{"formula": "orthorhombic InGaAl₃P₅", "sg": "#44", "case": "(010) surface, 7.8 Å film", "xc": "HSE06", "calculated E_gap [eV]": 1.92}
{"formula": "VSe2", "sg": "R3m", "case": "sheet, 1 layer", "xc": "HISS", "calculated E_gap [eV]": 1.03}
{"formula": "monoclinic CsVP₂S₇", "sg": "#5", "xc": "HSE06", "calculated E_gap [eV]": 2.37}
{"formula": "orthorhombic Ti₃Pt₃Ge₂Si", "sg": "#44", "case": "(100) surface, 8.3 Å film", "xc": "PBEsol", "remark": "doubtful: the gap is so narrow that the bands may be crossed or inverted", "calculated E_gap [eV]": 0.09}
{"formula": "orthorhombic Sr₃In₂P₄", "sg": "#58", "xc": "HSE06", "calculated E_gap [eV]": 1.34}
{"formula": "tetragonal Ru₂CoAl₂", "sg": "#139", "xc": "HSE06", "calculated E_gap [eV]": 0.00}
{"formula": "rhombohedral MnPdS₂", "sg": "#166", "case": "(101̄0) surface, 3.6 Å film", "xc": "HISS", "calculated E_gap [eV]": 0.00}
{"formula": "monoclinic CsAlSe₂", "sg": "#15", "case": "(001) surface, 11.1 Å film", "xc": "HSE06", "calculated E_gap [eV]": 3.51}
{"formula": "orthorhombic In₃SbTe₂", "sg": "#71", "case": "(100) surface, 6.5 Å film", "xc": "LDA", "calculated E_gap [eV]": 0.00}
{"formula": "Sc6IrAg5", "sg": "Cmmm", "xc": "HSE06", "calculated E_gap [eV]": 0.00}
{"formula": "Al2Ge2O7", "sg": "P21/c", "case": "(010) surface, 14.4 Å film", "xc": "LDA", "calculated E_gap [eV]": 3.07}
{"formula": "Be2Hf", "sg": "P6/mmm", "xc": "r2SCAN+SOC", "calculated E_gap [eV]": 0.00}
{"formula": "tetragonal LuCu₂Si₂", "sg": "#139", "xc": "HSE06", "calculated E_gap [eV]": 0.00, "measured": "band gap = 0 eV (a metal, no gap)"}
{"formula": "rhombohedral Ni₃Sn₂", "sg": "#166", "case": "(101̄1) surface, 8.8 Å film", "xc": "HISS", "calculated E_gap [eV]": 0.00}
{"formula": "monoclinic Nb₂VSe₄", "sg": "#12", "case": "(010) surface, 5.2 Å film", "xc": "r2SCAN", "remark": "not the ground state; doubtful", "calculated E_gap [eV]": 0.00}
{"formula": "rhombohedral KOsF₆", "sg": "#148", "case": "(112̄0) surface, 7.5 Å film", "xc": "optPBE-vdW", "calculated E_gap [eV]": 1.28}